Calculations on a (10-10) slab of trigonal In2 Rh2 Sn1 (space group P-3m1, #164) (11.5 Å thick) with v2-sregTM yield a vacuum work function of 4.50 eV. Calculations on a (0001) slab of trigonal Ag1 Pt2 (space group P-3m1, #164) (14.0 Å thick) with DFT (PBEsol) yield a vacuum work function of 5.90 eV.